AgCu2VSe4 (P-42m); r²SCAN; minimum vanadium–selenium bond distance d_min 2.36 Å; minimum copper–selenium bond distance d_min 2.38 Å; minimum silver–selenium bond distance d_min 2.61 Å
Y3Co (C2/m); r²SCAN; minimum yttrium–cobalt bond distance d_min 2.82 Å
Co3Ir (P63/mmc); r²SCAN; NN Co–Co separation 2.51 Å; minimum cobalt–iridium bond distance d_min 2.56 Å
V6CrSn (Pm-3); r²SCAN; NN V–V separation 2.28 Å; minimum vanadium–chromium bond distance d_min 2.67 Å; minimum vanadium–tin bond distance d_min 2.73 Å
CuTaNbTe4 (Pm); r²SCAN; minimum copper–tellurium bond distance d_min 2.57 Å; minimum niobium–tellurium bond distance d_min 2.74 Å; minimum tantalum–tellurium bond distance d_min 2.76 Å
La2Pd4PtGe3 (P-4m2); r²SCAN; minimum palladium–germanium bond distance d_min 2.43 Å; minimum palladium–platinum bond distance d_min 2.67 Å; minimum lanthanum–palladium bond distance d_min 3.17 Å
HfZr2InC (P4/mmm); r²SCAN; minimum hafnium–carbon bond distance d_min 2.24 Å; minimum zirconium–carbon bond distance d_min 2.29 Å; minimum zirconium–indium bond distance d_min 3.20 Å
Tl2Hg2Se2S (P-1); r2SCAN+rVV10; minimum mercury–sulfur bond distance d_min 2.55 Å; minimum mercury–selenium bond distance d_min 2.59 Å; minimum thallium–sulfur bond distance d_min 2.95 Å